Calculated properties

Calculations on the dissociation of adsorbed NH3 into adsorbed NH2 and H on (CH3)3CN-precovered Mo(110) (1.7 (CH3)3CN per nm²) (1.75 nm² of surface per periodic cell) with r²SCAN+rVV10//rev-vdW-DF2 (remark: not checked against measurements) yield a surface reaction energy ΔE, each adsorbate in its own cell of -1.09 eV.